compound & symmetry & system & method & remark & result \\
\hline
cubic TaC & - & neutral carbon interstitial ($\mathrm{C_{i}}$), 32-atom cell & GGA-PBE & - & DOS within ~0.4 eV of E$_F$ 0.287 states/eV per atom \\
CuZnO2 & P3m1 & neutral O vacancy (next to 3 Cu and 1 Zn), 36-atom cell & DFT-LDA & - & DOS within ~0.4 eV of E$_F$ 0.545 states/eV per atom \\
InBi & P4/nmm & tin substituting for bismuth (SnBi), under +0.5% of biaxial strain in the (001) plane, 25% Sn & DFT-LDA & - & DOS within ~0.4 eV of E$_F$ 0.489 states/eV per atom \\
TiTaSi$_2$ & P$\bar{6}$m2 & zirconium substituting for titanium (ZrTi), 25% Zr & DFT-LDA & - & DOS within ~0.4 eV of E$_F$ 0.524 states/eV per atom \\
CaZn$_2$Sb$_2$ & P$\bar{3}$m1 & aluminum substituting for zinc (AlZn), 1 in 12 & GGA-PBEsol & doubtful & DOS within ~0.4 eV of E$_F$ 0.135 states/eV per atom \\
Zr$_2$SnPbH$_6$ & Amm2 & - & TPSS & - & DOS within ~0.4 eV of E$_F$ 0.204 states/eV per atom \\
delta-WN & P-6m2 & - & AM05 & - & DOS within ~0.4 eV of E$_F$ 0.525 states/eV per atom \\
ordered Hf$_{0.75}$Ti$_{0.25}$C & Cmmm & neutral hafnium vacancy (VHf) (site 1 of 2), 32-atom cell & GGA-PBE & - & DOS within ~0.4 eV of E$_F$ 0.276 states/eV per atom \\
Li$_2$AuGe & F$\bar{4}$3m & neutral lithium vacancy (VLi) (next to 4 Ge and 4 Li), 32-atom cell & PBE+D3(BJ) & - & DOS within ~0.4 eV of E$_F$ 0.264 states/eV per atom \\
Ti$_3$CN$_2$ & P$\bar{3}$m1 & hafnium substituting for titanium (HfTi) (next to 3 C and 3 N), 1 in 12 & GGA-PBEsol & - & DOS within ~0.4 eV of E$_F$ 0.361 states/eV per atom \\
Ag$_3$PtAu$_2$ & C2 & - & GGA-PBEsol & - & DOS within ~0.4 eV of E$_F$ 0.315 states/eV per atom; ΔH$_{mix}$ relative to Ag$_2$Au (C2/c) and Pt$_2$Au (C2/c) -10.35 meV/atom \\
MoRu$_5$ & P$\bar{6}$m2 & cobalt substituting for ruthenium (CoRu) (site 3 of 3), 20% Co & LDA (VWN) & - & DOS within ~0.4 eV of E$_F$ 1.013 states/eV per atom; spin polarization around the Fermi energy -0.56 %; total spin moment m$_s$ of the cell 1.086 Bohr magnetons; highest spin magnetic moment among all atomic sites 1.018 Bohr magnetons \\
Mn3Co3Pt2 & P4mm & - & GGA-PBE & not the ground state & DOS within ~0.4 eV of E$_F$ 1.074 states/eV per atom; spin polarization around the Fermi energy -28.45 %; highest spin magnetic moment among all atomic sites 3.473 Bohr magnetons \\
Ru$_2$TaNbO$_8$ & Immm & - & DFT-LDA & - & DOS within ~0.4 eV of E$_F$ 0.645 states/eV per atom \\
InVSe4 & Pmn21 & - & PBE+D3(BJ) & - & DOS within ~0.4 eV of E$_F$ 0.559 states/eV per atom \\
LaZnSbS & P4/nmm & zirconium substituting for lanthanum (ZrLa), 1 in 8 & r²SCAN & - & DOS within ~0.4 eV of E$_F$ 0.084 states/eV per atom \\